Relaxed structures from a DFT study of interstitial N near the interface of SiO2 on Si3N4

They can include metastable forms and reference structures, such as a clean host or a free molecule. Learned potentials proposed many of the starting structures, and made any amorphous part.

A periodic cell (H22N163O150Si194, charge -3), relaxed in HSE06:
529
Lattice="11.3 11.3 0 -11.3 11.3 0 0.0291 0.0511 25.4063" pbc="T T T"
O 6.321 10.147 0.142
O -4.996 10.17 0.122
Si -4.434 8.648 0.233
O -2.26 5.918 0.336
N 1.825 6.52 0.349
Si 6.879 8.627 0.274
Si -8.085 9.747 0.308
Si 3.239 9.744 0.307
O -0.816 10.617 0.338
O 10.511 10.599 0.313
N -0.569 7.902 0.406
O -2.277 17.22 0.367
N 1.8 17.785 0.363
N -0.576 19.178 0.445
Si -1.636 2.286 0.684
Si -1.667 13.576 0.712
O 5.006 5.927 0.79
N -7.102 8.392 0.802
N 4.207 8.381 0.821
O 5 17.242 0.78
O -0.19 2.991 0.935
N 1.689 9.305 0.868
O -0.216 14.276 0.936
N 1.682 20.578 0.883
Si 1.172 2.059 1.063
N -7.52 11.167 1.075
N 3.8 11.165 1.066
Si 1.151 13.351 1.073
Si -5.15 16.115 1.092
Si 6.137 16.126 1.079
N -2.97 3.134 1.263
Si 3.493 3.875 1.34
Si -5.789 10.935 1.272
Si 5.528 10.928 1.28
N -3.005 14.421 1.292
Si 3.49 15.153 1.331
Si -1.27 6.656 1.386
Si -1.292 17.936 1.443
N -5.032 12.362 1.609
N 6.292 12.361 1.593
O 2.573 2.58 1.674
O 2.565 13.862 1.661
N -6.2 14.837 1.721
N 5.106 14.839 1.708
N -4.672 7.988 1.809
N -2.037 12.199 1.843
N 9.284 12.204 1.793
N 6.64 7.972 1.855
Si -0.677 11.158 1.902
Si 10.637 11.157 1.874
N -0.057 5.571 1.972
Si 1.563 6.194 1.979
Si 7.796 12.934 2.047
N -0.094 16.822 2.013
Si 1.524 17.446 1.99
Si -3.528 12.925 2.079
N 0.699 0.908 2.195
N 0.673 12.212 2.219
N 2.722 16.278 2.34
N 2.734 5.003 2.353
N -4.165 5.32 2.404
Si -6.261 8.441 2.371
Si 5.047 8.432 2.402
N -4.17 16.601 2.427
Si 1.33 9.241 2.578
Si 1.312 20.505 2.587
Si -5.782 13.478 2.721
Si 5.541 13.479 2.705
Si -3.231 3.934 2.781
N -2.134 7.194 2.84
N -6.089 10.084 2.784
N 5.215 10.081 2.786
Si -3.252 15.216 2.822
N -0.306 21.099 2.84
Si -3.888 6.959 2.943
H -1.008 9.069 2.913
N -0.302 9.794 2.853
Si -7.54 11.048 2.878
Si 3.769 11.055 2.872
N -2.141 18.437 2.916
Si -3.898 18.232 3.011
H -1.024 20.398 2.982
N 1.518 7.594 3.078
N 1.477 18.856 3.096
Si -0.282 4.685 3.423
N -4.229 13.866 3.405
N 7.104 13.883 3.368
H 3.667 6.886 3.486
N -8.901 10.201 3.501
N 2.393 10.237 3.502
Si -0.319 15.923 3.471
H 3.595 18.247 3.467
N -6.994 12.593 3.627
N 4.313 12.602 3.582
N 0.887 3.46 3.725
N -1.765 3.938 3.685
N -6.898 7.513 3.671
N 4.432 7.501 3.709
N 0.888 14.734 3.729
N -1.787 15.103 3.725
Si 0.715 1.721 3.817
Si 0.72 13.007 3.849
Si 2.39 4.275 3.87
Si 2.392 15.54 3.853
H -1.555 13.15 4.137
H -1.55 1.945 4.194
N -0.823 1.279 4.405
Si -1.613 6.834 4.48
N -4.487 7.456 4.544
N -0.807 12.57 4.482
N -0.124 6.078 4.594
N 6.845 7.344 4.63
N -0.139 17.294 4.645
Si -1.657 18.016 4.572
N 2.41 5.697 4.75
Si 1.37 6.974 4.739
N 2.418 16.96 4.738
Si 1.339 18.204 4.75
N -9.339 12.447 4.881
N 1.984 12.469 4.89
N 3.418 3.546 5.019
N -2.837 5.687 4.999
N 3.46 14.826 4.972
N -2.846 16.824 5.045
Si -6.062 7.231 5.146
Si -9.393 10.717 5.1
Si 1.938 10.752 5.134
Si -7.789 13.18 5.111
Si 3.56 13.163 5.096
H 7.613 13.859 5.081
Si 5.263 7.207 5.207
H -3.926 13.782 5.184
Si -2.175 4.207 5.408
H 5.596 10.78 5.422
Si -2.276 15.302 5.452
N 0.356 21.678 5.65
N 0.381 10.433 5.74
Si 10.305 11.551 5.709
N -2.017 7.872 5.801
N 8.223 14.194 5.828
Si -3.498 6.938 5.872
Si -0.969 11.634 5.852
N -3.286 14.019 5.947
N -2.043 18.999 5.917
Si 3.299 5.026 5.996
Si 3.338 16.273 5.956
N 4.877 16.995 5.974
Si -3.522 18.033 6.016
N 4.839 5.697 6.062
N 1.846 7.747 6.233
N -8.241 10.11 6.237
N 3.156 10.209 6.208
N 8.987 10.592 6.154
N 1.866 18.948 6.246
N -2.375 10.731 6.292
H -5.773 10.668 6.401
H -0.401 16.194 6.35
H -0.484 5.283 6.492
N 5.034 8.32 6.513
Si 4.699 11.074 6.544
N -6.246 8.284 6.551
N 4.294 12.76 6.584
N -1.098 15.514 6.626
N -1.135 4.54 6.69
N -7.174 12.81 6.682
Si -7.955 8.491 6.822
Si 3.341 8.609 6.815
Si -2 9.136 6.904
Si -2.084 20.355 6.901
Si -7.045 11.111 6.96
N -0.597 0.827 7.251
N -4.277 6.575 7.332
N 6.954 12.292 7.307
Si 7.554 13.827 7.344
N 2.245 5.202 7.39
N -0.53 12.148 7.384
N 2.335 16.377 7.382
Si 5.834 16.555 7.362
N -4.173 17.592 7.439
Si 0.305 21.907 7.367
Si 0.391 10.651 7.458
Si 7.957 11.017 7.548
Si -3.914 13.806 7.526
N 6.13 14.871 7.484
Si -5.484 16.583 7.47
N -5.329 14.81 7.643
N -3.632 9.173 7.696
N 7.638 9.259 7.671
Si -3.377 10.91 7.728
Si 1.83 6.839 7.77
Si -4.976 8.124 7.829
Si 1.87 18.002 7.759
Si 5.994 8.867 7.917
N -4.58 12.165 7.901
N -0.572 9.3 7.986
N 5.137 10.394 8.047
Si 4.858 13.729 7.996
N -0.582 20.56 7.962
N -9.728 11.492 8.137
Si -6.684 13.832 8.089
N 0.541 3.161 8.232
Si -1.067 3.864 8.229
Si -1.036 15.03 8.232
N 3.163 7.739 8.342
N 1.615 11.472 8.336
N 0.594 14.404 8.327
N 3.197 18.921 8.336
Si 0.462 1.488 8.372
N -2.362 2.781 8.45
N -2.456 14.03 8.479
Si 1.909 4.069 8.621
Si 0.492 12.76 8.61
Si 2.053 15.206 8.629
N -7.134 10.814 8.682
N 3.361 14.192 8.825
N 4.964 16.794 8.801
N 4.845 5.518 8.864
N -8.104 14.364 8.874
N 0.616 18.195 8.936
N 0.571 6.968 8.973
N 8.736 11.268 9.091
N -2.554 11.169 9.199
Si -5.701 11.652 9.229
Si 0.227 19.843 9.27
Si 4.31 7.021 9.438
Si 0.152 8.602 9.358
Si -8.758 10.944 9.411
Si 4.342 18.232 9.432
N -5.666 8.1 9.453
N 5.587 8.158 9.524
Si 5.277 11.38 9.452
Si 9.323 12.814 9.538
N 5.362 13.066 9.488
H 5.294 16.162 9.519
N -1.118 4.91 9.596
Si -2.094 12.794 9.591
N -1.046 16.094 9.569
H -6.07 16.277 9.629
N -6.284 13.129 9.711
H -1.953 16.448 9.84
N 1.673 20.804 9.844
N -0.28 1.26 9.936
Si 2.255 11.094 9.871
N 1.536 9.528 9.993
N -0.491 12.562 10.029
N 1.78 16.05 10.13
H -1.873 4.68 10.225
N 1.661 4.817 10.168
Si 0.218 5.752 10.217
Si 0.309 16.944 10.167
N -4.928 10.624 10.315
N 3.821 11.417 10.323
Si 3.637 13.259 10.343
N 6.43 10.56 10.4
Si -7.809 13.576 10.405
Si 7.962 11.206 10.6
Si -3.354 11.167 10.69
N -8.949 12.258 10.663
N 1.869 12.671 10.746
Si -5.462 9.091 10.833
N -0.552 8.618 10.934
Si 5.862 9.056 10.94
N -0.398 19.89 10.873
N 3.807 6.497 11.041
N -3.07 12.881 10.996
N 8.4 12.896 10.969
N 3.917 17.693 11.023
H -2.49 18.231 11.04
H -2.613 6.892 11.172
Si 0.592 0.81 11.323
Si 2.886 5.027 11.336
Si 3.003 16.165 11.312
Si 1.16 20.44 11.435
Si 0.376 12.296 11.454
Si 0.988 9.201 11.561
N 3.775 14.628 11.655
N -7.697 14.764 11.703
Si -1.422 7.449 11.82
N -0.096 17.458 11.81
Si -1.307 18.734 11.751
N -0.177 6.209 11.878
O -4.273 8.728 11.925
N -6.847 9.087 11.912
O 7.041 8.649 12.012
N 4.473 9.094 12.018
N -10.405 10.611 12.239
N 8.661 10.737 12.163
Si 3.691 7.613 12.346
N 0.76 10.703 12.32
N -2.681 10.782 12.254
Si 3.76 18.838 12.29
Si 9.048 12.425 12.447
N 2.042 19.238 12.373
N 1.952 8.019 12.458
Si -2.402 12.512 12.509
N -0.541 1.538 12.573
N -0.735 12.971 12.678
O 2.289 16.628 12.732
O 2.201 5.414 12.782
Si 1.189 17.81 12.889
Si 1.104 6.594 12.961
Si -3.918 9.922 13.01
Si 7.423 9.923 12.982
O -5.744 15.995 12.966
O 5.613 15.976 12.964
N -5.289 11.017 13.054
N 6.058 11.027 13.091
Si 4.53 14.749 13.218
Si -6.856 14.816 13.242
Si -6.746 10.162 13.301
Si 4.565 10.216 13.341
N -1.684 19.361 13.307
N -1.744 8.129 13.363
H -1.182 8.958 13.523
O -8.095 11.033 13.503
H -1.112 20.176 13.502
O 3.174 11.043 13.551
O -6.041 13.482 13.595
O 8.05 12.879 13.676
O -3.412 12.952 13.72
O 5.427 13.511 13.695
N -6.663 6.986 13.761
N 4.585 6.999 13.802
Si -9.662 10.675 13.759
Si 1.586 10.759 13.797
Si -5.314 5.901 13.935
O -3.881 6.723 13.941
Si -5.353 17.229 13.94
O -3.896 18.004 13.929
Si -4.926 12.411 13.973
Si 6.521 12.401 13.989
Si 0.084 1.823 14.106
O 1.141 3.035 14.183
Si 0.003 13.227 14.167
O 1.099 14.406 14.205
O 0.791 6.852 14.549
O 0.862 18.082 14.479
Si -2.908 19.196 14.492
O 3.534 3.735 14.618
Si -2.943 7.93 14.553
N 7.589 9.416 14.64
O -10.402 11.812 14.606
O 0.837 11.914 14.622
O 3.558 14.975 14.576
O 1.437 20.655 14.646
N -3.788 9.428 14.665
O 1.349 9.454 14.714
N -6.508 9.489 14.899
N 4.842 9.532 14.935
O -1.06 2.114 15.193
Si -6.817 7.86 15.235
Si 4.476 7.911 15.261
O -1.103 13.534 15.281
Si 2.187 3.267 15.404
Si 2.207 14.569 15.388
O -5.156 16.431 15.354
O 6.183 16.422 15.358
Si 1.5 19.25 15.42
Si 1.462 8.035 15.454
O -5.028 11.801 15.49
O 6.437 11.795 15.511
Si -5.088 10.158 15.629
Si 6.304 10.156 15.621
O 2.989 7.689 15.832
O 3.016 18.883 15.826
O -2.209 19.007 15.945
O -2.251 7.768 16.007
O -8.923 13.158 16.246
O 2.386 13.157 16.233
O -5.709 7.367 16.345
O 1.47 4.344 16.438
O 5.568 7.376 16.369
O 1.502 15.63 16.465
Si -5.001 5.949 16.732
Si -5.016 17.256 16.727
Si -1.079 1.957 16.787
O -0.844 17.037 16.849
O -0.857 5.779 16.852
O 0.775 8.215 16.904
Si -1.074 13.288 16.862
O 0.804 19.487 16.86
O 6.186 9.93 17.249
O -2.563 12.828 17.205
O 8.735 12.818 17.165
Si -2.038 18.056 17.229
O 0.061 0.937 17.285
Si -2.046 6.787 17.265
O -5.192 9.937 17.25
O 0.067 12.241 17.291
Si 0.164 4.647 17.387
O -3.519 6.094 17.382
Si -9.634 12.165 17.364
Si 1.676 12.179 17.359
Si 0.199 15.941 17.419
O -3.522 17.385 17.35
O -0.757 3.341 17.519
O -9.356 10.542 17.468
O 1.949 10.557 17.478
O -0.71 14.635 17.644
O -5.866 16.417 17.777
O 5.441 16.409 17.772
Si 1.203 9.237 18.095
Si 1.204 20.506 18.068
O -6.638 14.076 18.395
O 4.687 14.067 18.398
Si 7.965 13.068 18.548
Si -5.487 10.749 18.622
Si 5.842 10.743 18.607
Si -3.356 13.073 18.573
O -4.052 14.533 18.607
O 7.273 14.533 18.594
O -1.664 7.504 18.686
O -4.486 11.979 18.721
O 6.829 11.985 18.728
O -9.054 12.834 18.728
O 2.266 12.843 18.72
Si 5.798 15.19 18.748
O -1.67 18.785 18.65
O -0.216 20.951 18.716
O -0.212 9.689 18.752
O -6.938 11.442 18.78
O 4.384 11.435 18.756
Si -5.522 15.198 18.753
O 0.569 5.068 18.88
O 0.606 16.419 18.896
Si -7.495 12.922 19.139
Si 3.825 12.91 19.132
O 2.097 8.397 19.187
O 2.089 19.672 19.177
Si -1.336 20.115 19.535
Si -1.331 8.843 19.558
O -2.283 12.801 19.737
O 9.046 12.786 19.708
O -2.743 9.587 19.782
O 8.556 9.563 19.773
O -5.272 9.829 19.946
O 6.033 9.824 19.937
O 3.843 6.567 20.218
O -5.564 15.91 20.196
O 5.749 15.906 20.19
O 3.84 17.858 20.215
Si 0.731 4.964 20.478
Si 2.506 7.47 20.469
Si 0.739 16.267 20.495
Si 2.504 18.762 20.474
O 1.84 3.811 20.709
O -7.402 13.395 20.68
O 3.9 13.379 20.677
O 1.835 15.099 20.715
O 1.311 6.434 20.893
Si -3.934 9.842 20.864
Si 7.368 9.831 20.857
O 1.32 17.73 20.934
O -0.71 20.025 21.044
Si 4.842 5.616 21.093
O -0.707 8.749 21.065
Si 4.84 16.901 21.083
Si 8.972 12.275 21.239
O -0.651 4.541 21.269
Si -2.337 12.29 21.266
O -0.648 15.841 21.278
Si 3.126 3.247 21.508
O -3.636 11.318 21.519
O 7.667 11.315 21.494
Si 3.123 14.528 21.506
O 10.236 11.34 21.6
O -1.056 11.37 21.602
O 2.872 8.454 21.712
O 2.868 19.753 21.714
O 3.988 15.826 21.95
O -2.321 2.392 22.028
O 3.985 4.545 21.96
O -5.507 6.524 21.979
O 5.801 6.531 21.988
O -4.035 8.702 22.004
O 7.266 8.705 22.013
Si -0.454 9.969 22.137
O -2.336 13.705 22.055
Si -0.472 21.233 22.134
O 1.127 10.268 22.35
Si -1.257 3.552 22.448
O 1.106 21.541 22.352
Si -1.256 14.858 22.464
O -8.643 13.78 22.819
O 2.653 13.765 22.822
Si -4.494 7.4 22.877
Si 6.815 7.403 22.894
O -0.002 2.711 22.992
Si -9.121 9.198 22.966
Si 2.196 9.214 22.96
O -0.008 13.998 22.993
O -3.209 6.493 23.268
O -3.199 17.792 23.28
O -1.161 9.502 23.501
O -1.172 20.749 23.499
Si 1.412 2.974 23.692
O -1.983 4.336 23.662
O 1.459 4.652 23.749
Si 1.406 14.255 23.695
O -1.965 15.646 23.687
O 1.277 8.164 23.785
O 1.453 15.932 23.755
O 1.273 19.445 23.804
O 3.692 6.562 24.008
O 3.668 17.861 24.01
O -8.094 9.838 24.055
O 3.232 9.829 24.052
Si -2.96 5.375 24.431
N -5.194 7.803 24.381
N 6.125 7.79 24.408
Si -2.955 16.679 24.45
Si 2.547 5.536 24.591
Si 2.536 16.82 24.598
H -1.711 1.86 24.713
H -1.76 13.14 24.745
O 1.51 1.913 24.907
O 1.491 13.2 24.915
O -4.374 4.792 25.009
O -4.369 16.083 25.017
Si -6.598 7.186 25.134
Si -1.341 9.301 25.091
Si -1.335 20.573 25.1
O 3.345 4.263 25.194
Si 4.714 7.18 25.15
O 3.356 15.553 25.185
O -2.862 8.9 25.326
Si 1.089 8.029 25.383
O 8.448 8.89 25.36
Si 1.076 19.3 25.401
